DFT results

## LaTiTaGe2 (I-4m2)
r2SCAN results
450 nm reflectance: 44 %
550 nm reflectance: 47 %
633 nm reflectance: 50 %
650 nm reflectance: 50 %

## Co2NiIrAl4 (R-3m)
r2SCAN results
occupation n_3p per Al atom: 2.3
aluminum 3p band centre (filled states only, Fermi level at zero): -4.63 eV

## Y<sub>5</sub>ScCu<sub>4</sub> (P4/mmm, No. 123)
r2SCAN results
principal EFG component V<sub>zz</sub> at the Sc site: 0.13 ×10²¹ V/m²
Sc quadrupolar asymmetry parameter η<sub>Q</sub>: 0.00
absolute value of the nuclear quadrupole coupling constant of scandium: 0.690 MHz
highest pure quadrupole resonance frequency of scandium: 0.148 MHz

## Rh<sub>4</sub>Si<sub>3</sub>As (Pm, No. 6)
r2SCAN results
ħω_p: 3.40 eV
root mean square (RMS) electron velocity on the Fermi surface: 5.84 ×10⁵ m/s
ρλ: 26.5 ×10⁻¹⁶ Ω m²
ω<sub>p</sub>,min: 1.65 eV
plasma frequency along the direction where it is highest: 5.16 eV
ρλ along the most favorable axis: 12.4 ×10⁻¹⁶ Ω m²

## YSn<sub>3</sub>S<sub>6</sub> (P2<sub>1</sub>/m, No. 11)
r2SCAN results
resistivity × MFP, worst axis: 250 ×10⁻¹⁶ Ω m²

## Na<sub>3</sub>ScCr<sub>2</sub>S<sub>6</sub> (C2/m, No. 12)
r2SCAN shifted to the HSE06 gap results
long-wavelength index of refraction: 2.47
ion-clamped dielectric constant: 6.11
589 nm refractive index: 2.68
birefringence in the long-wavelength limit: 0.236
birefringence at 589 nm: 0.340
Abbe value: 7.5

## K<sub>2</sub>LiGeBr<sub>5</sub> (Cmc2<sub>1</sub>, No. 36)
r2SCAN+rVV10 results
principal EFG component V<sub>zz</sub> at the Li site: 0.115 ×10²¹ V/m²
Li quadrupolar asymmetry parameter η<sub>Q</sub>: 0.30
absolute value of the nuclear quadrupole coupling constant of lithium: 0.111 MHz
highest pure quadrupole resonance frequency of lithium: 0.056 MHz
principal EFG component V<sub>zz</sub> at the Ge site: -4.55 ×10²¹ V/m²
Ge quadrupolar asymmetry parameter η<sub>Q</sub>: 0.26

## Rh<sub>4</sub>PdPt<sub>5</sub> (P4/mmm, No. 123)
r2SCAN results
resistivity × MFP, worst axis: 9.72 ×10⁻¹⁶ Ω m²
spin polarisation of the current: -2 %

## Cs<sub>3</sub>Mo<sub>2</sub>O<sub>7</sub>Br (P6<sub>3</sub>/mmc, No. 194)
r2SCAN results
computed minimum vertical gap between the valence and conduction bands: 3.37 eV

## ScRhPtSn (F-43m, No. 216)
r2SCAN results
450 nm reflectance: 40 %
550 nm reflectance: 38 %
633 nm reflectance: 40 %
650 nm reflectance: 40 %

## NaTlSn<sub>2</sub>Se<sub>4</sub> (P2/m, No. 10)
HSE06 results
computed band-gap energy: 0.00 eV

## Fe<sub>2</sub>ZrF<sub>8</sub> (C2/m, No. 12)
r2SCAN+U results
Pugh's ductility index (B/G): 2.99
speed of sound (longitudinal): 4.65 km/s
transverse sound velocity: 2.23 km/s
v<sub>m</sub>: 2.51 km/s
Debye temperature θ<sub>D</sub>: 315 K
minimum phonon thermal conductivity: 0.90 W/(m·K)

## Er<sub>2</sub>PoS<sub>2</sub> (Immm, No. 71)
r2SCAN+rVV10 results
V/N: 29.6 Å3/atom

## V<sub>6</sub>W<sub>5</sub>Ge (Immm, No. 71)
r2SCAN results
occupation n_3d per V atom: 3.9
vanadium 3d band centre (filled states only, Fermi level at zero): -1.77 eV
occupation n_5d per W atom: 5.0
tungsten 5d band centre (filled states only, Fermi level at zero): -2.30 eV
occupation n_4s per Ge atom: 1.4
germanium 4s band centre (filled states only, Fermi level at zero): -9.73 eV

## Ir<sub>3</sub>Cu (R-3m, No. 166), 193Ir Mössbauer effect
r2SCAN results
site-averaged isomer shift δ<sub>IS</sub> (rel. to Ir metal): 0.14 mm/s

## Nd<sub>3</sub>Pt<sub>2</sub> (R-3, No. 148)
r2SCAN results
d<sub>NN</sub>(Nd–Pt): 2.96 Å

## Nb2FeRuAs2 (Pm)
HSE06 results
computed band-gap energy: 1.05 eV

## Li2TlRhF6 (C2/c)
HSE06 results
computed minimum vertical gap between the valence and conduction bands: 4.31 eV
computed fundamental gap including spin–orbit effects: 4.13 eV
computed E<sub>g</sub>^dir (with SOC): 4.24 eV

## Zr<sub>2</sub>Pd<sub>9</sub>Te (P4/mmm, No. 123)
r2SCAN results
L*: 81
CIE a*: -2
b* value: 0.00
C*<sub>ab</sub>: 2

## BaInF5 (P212121)
r2SCAN results
formation energy per atom: -3.42 eV per atom

## Cs<sub>3</sub>LiCd<sub>2</sub>F<sub>9</sub> (P-3m1, No. 164)
HSE06 results
magnitude of the largest F magnetic moment within atomic spheres: 0.11 μB

## Ca2MgPt3Ga4 (P-4m2)
r2SCAN results
formation energy per atom: -0.82 eV per atom

## C16H17N (P21)
r2SCAN+rVV10 results
V/N: 9.1 Å3/atom

## Y<sub>4</sub>CoCu<sub>3</sub> (Pmm2, No. 25)
r2SCAN results
B<sub>0</sub>: 69 GPa

## ScZn3 (P63/mmc)
r2SCAN results
V/N: 16.1 Å3/atom

## Sc2FeCo5B2 (P4/mbm)
r2SCAN results
occupation n_3d per Sc atom: 2.0
scandium 3d band centre (filled states only, Fermi level at zero): -2.50 eV
occupation n_3d per Fe atom: 6.5
iron 3d band centre (filled states only, Fermi level at zero): -3.31 eV
occupation n_3d per Co atom: 7.9
cobalt 3d band centre (filled states only, Fermi level at zero): -2.13 eV

## LaNi<sub>4</sub>Ga<sub>6</sub> (P-6m2, No. 187)
r2SCAN results
shear modulus G: 53.8 GPa
modulus of elasticity: 141 GPa
Poisson's ratio: 0.31
crystal density: 7.97 g/cc
bulk modulus −V(∂P/∂V): 125 GPa
Ranganathan–Ostoja-Starzewski anisotropy index: 0.02

## LaPd<sub>6</sub>B (R-3m, No. 166)
r2SCAN results
average Bader volume per La atom: 20.5 Å3
average Bader volume per Pd atom: 18.7 Å3
average Bader volume per B atom: 5.6 Å3

## La<sub>3</sub>YS<sub>4</sub> (C2/m, No. 12)
r2SCAN results
shear modulus G: 42.6 GPa
modulus of elasticity: 110 GPa
Poisson's ratio: 0.29
crystal density: 5.40 g/cc
bulk modulus −V(∂P/∂V): 87.0 GPa
Ranganathan–Ostoja-Starzewski anisotropy index: 2.4

## SrP<sub>8</sub>N<sub>14</sub> (Cmcm, No. 63)
r2SCAN shifted to the HSE06 gap results
direct-transition absorption onset at α = 1 × 10⁴ cm⁻¹: 6.10 eV
computed blueshift of the absorption onset from the bandgap: 0.52 eV
direct-transition absorption onset at α = 10 × 10⁴ cm⁻¹: 6.56 eV
direct optical absorption coefficient α at λ = 589 nm: 0.00 per μm
theoretical maximum power conversion efficiency of a 0.5 μm thick solar cell from direct absorption: 0.0 %

## BaSrCu<sub>2</sub>As<sub>2</sub> (P-3m1, No. 164)
r2SCAN results
L*: 71
CIE a*: -1
b* value: -1
C*<sub>ab</sub>: 1

## Tl<sub>2</sub>Ag<sub>2</sub>TiSe<sub>4</sub> (C222, No. 21)
r2SCAN+rVV10 results
average Bader charge of Tl: 0.61 e
average Bader charge of Ag: 0.22 e
average Bader charge of Ti: 1.61 e
average Bader charge of Se: -0.82 e